Simulation summary

r²SCAN run on Ti6InGa [P-6m2] finished: size of the Ga NMR quadrupolar coupling CQ = 1.99 MHz, highest ν_NQR(Ga) = 0.997 MHz
r2SCAN+rVV10 run on GdBiO2Br2 [P4mm] finished: conduction-band effective mass = 0.30 m₀
r²SCAN run on AmIrIn [P-62m] finished: first-neighbor distance r(Ir–In) = 2.78 Å, first-neighbor distance r(Am–Ir) = 3.05 Å
r²SCAN run on Na3Cr3GeSe8 [R-3m] finished: mean atomic volume = 22 Å³/atom
r²SCAN run on Mn3Sn2Se2 [R-3m] finished: Mn 3d PDOS at EF (states/eV/Mn atom) = 0.50, Sn 5s PDOS at EF (states/eV/Sn atom) = 0.027, Sn 5p PDOS at EF (states/eV/Sn atom) = 0.44, Se 4p PDOS at EF (states/eV/Se atom) = 0.17
r²SCAN run on ZrNi2Ga5 [I4/mmm] finished: size of the Ni NMR quadrupolar coupling CQ = 0.937 MHz, highest ν_NQR(Ni) = 0.468 MHz
r²SCAN run on LaHfGe3 [P6_3/mmc] finished: ε2^inter(3 eV) = 18, ε2^inter(5 eV) = 11
r2SCAN+U run on CaNiMoO(PO4)2 [Pnma] finished: average Bader volume of Ca = 12.8 Å3, average Bader volume of Ni = 9.1 Å3, average Bader volume of Mo = 11.2 Å3, average Bader volume of P = 2.8 Å3, average Bader volume of O = 15.0 Å3
r²SCAN run on La6NiZn5 [Immm] finished: colour parameter L* = 82, a* value = -4, color parameter b* = -1, CIELAB chroma = 4
r2SCAN+rVV10 run on NaLi2NpBr8 [P-1] finished: DOS effective mass md* of the conduction band = 13 m₀, effective DOS Nc (T = 300 K) = 1.2e+21 cm⁻³, separation between the lowest conduction band and the next one of the same spin = 0.01 eV, hole mass = 6.1 m₀, mh* (DOS) = 6.5 m₀, effective density of states in the valence band at room temperature = 4.1e+20 cm⁻³
r²SCAN run on Mg5Rh6Te [Cmmm] finished: maximum ρλ over the transport axes = 22.0 ×10⁻¹⁶ Ω m²
r2SCAN+rVV10 run on Rb3PaPu3Se8 [R-3m] finished: first-neighbor distance r(Pa–Se) = 2.87 Å, first-neighbor distance r(Pu–Se) = 2.93 Å, first-neighbor distance r(Rb–Se) = 3.44 Å
r²SCAN run on Ca2In9Sn [P4/mmm] finished: ε2^inter(3 eV) = 7.4, ε2^inter(5 eV) = 2.6
r²SCAN run on Sc3GeN [Cmcm] finished: shear modulus G = 81.2 GPa, E = 197 GPa, ν = 0.21, density = 4.40 g/cm³, bulk modulus B = 113 GPa, universal elastic anisotropy index = 0.15
r²SCAN run on Zr2ZnGe [P21/m] finished: ε2^inter(0.5 eV) = 32, ε2^inter(0.75 eV) = 24, ε2^inter(1 eV) = 20, ε2^inter(1.25 eV) = 18, ε2^inter(1.5 eV) = 14, ε2^inter(2 eV) = 14
HSE run on Cd2BeO3 [Cmc21] finished: theoretical minimum direct energy gap = 2.40 eV, theoretical Eg^SOC = 2.15 eV